DFT results

With PBEsol+DMFT, we obtain for MoCo4Pt [F-43m] (+1% biaxial strain in the (001) plane) a maximum PM-phase persistent d-shell moment of 0.502 Bohr magnetons, an instantaneous d-shell moment (maximum over sites) of 1.800 Bohr magnetons and a quasiparticle mass renormalization of 1.701.

With PBEsol+DMFT, we obtain for ScIrCoGe [F-43m] (on the lattice of ScIrCoSn) a maximum PM-phase persistent d-shell moment of 1.045 Bohr magnetons, an instantaneous d-shell moment (maximum over sites) of 1.627 Bohr magnetons and a quasiparticle mass renormalization of 3.517.